[HSE06@PBE] monoclinic RbH2PO4 [P21/c]: calculated direct gap Eg,dir = 6.894 eV
[GGA-PBE] GeTeO4 [Cmmm], P = 20 GPa: direction-averaged hole mass mh (harmonic mean) = 0.569 m_e
[LDA] ordered Sn0.5Ge0.5Se, free-standing 2D crystal: conduction band minimum below the vacuum level = 4.14 eV
[GW (G₀W₀@PBE)] ScMg2Se3F [P-6m2]: calculated band gap = 3.15 eV
[PET-OMat-S (machine-learned potential)] Pd2In7Sn3 [P3m1]: lowest optical phonon frequency at Γ (imaginary shown as negative) = 24.17 cm-1
[MACE-MPA-0 (machine-learned potential)] B4P2AsSb [Pmm2], +2% [001] uniaxial strain, lateral dimensions fixed: lowest optical phonon frequency at Γ (imaginary shown as negative) = 104.2 cm-1
[PBE+D3(BJ)] InSe [P63/mmc], started as wurtzite: volume = 30.4 A^3/atom
[LDA] HfWO4 [Pc]: N(E) within ~0.4 eV of EF = 0.323 states/eV per atom